DFT results

Task: estimate the GFN1-xTB (tight binding) result for tetragonal gallium(III) nitride [P4$_{2}$/mnm].
Answer: total energy per atom referenced to the wurtzite (B4) structure 45.66 meV per atom